Computed values

monoclinic Na$_{2}$Tl$_{3}$GaBr$_{6}$ (C2/m) was studied in r²SCAN+rVV10, where its computed smallest direct gap including spin–orbit coupling (SOC) equals 2.13 eV.

Sr4BiNTe (I4mm) was studied in r²SCAN+rVV10, where its computed smallest direct gap including spin–orbit coupling (SOC) equals 0.92 eV.